Calculations on LiGeP [P3m1] with r2SCAN meta-GGA yield an electron effective mass m* of 0.39 m₀.
Calculations on ordered Cs₁.₅Rb₀.₅PdTeSe [P1] with DFT (PBEsol) (remark: doubtful) yield an electron effective mass m* of 0.67 m₀.
Calculations on MgCdZn2S4 [Cm] with BEEF-vdW yield an electron effective mass m* of 0.19 m₀.
With DFT (PBEsol), we obtain for In₅Al₂As₄P₃ [R3m] (remark: doubtful: the gap is so narrow that the bands may be inverted) an electron effective mass m* of 0.04 m₀.
Calculations on Al₆AsSb₅ [P3m1] with HSE06 hybrid DFT yield an electron effective mass m* of 0.16 m₀.
Calculations on the calcium scandium titanium oxide CaSc₂TiO₆ [R3̄] with BLYP (remark: doubtful) yield an electron effective mass m* of 3.76 m₀.
Calculations on Ag₂TlGaSSe₃ [P1] with r2SCAN meta-GGA (remark: doubtful: the gap is so narrow that the bands may be inverted) yield an electron effective mass m* of 0.05 m₀.
Calculations on BaSr2O3 [Immm] with DFT (PBEsol) (remark: doubtful) yield an electron effective mass m* of 0.50 m₀.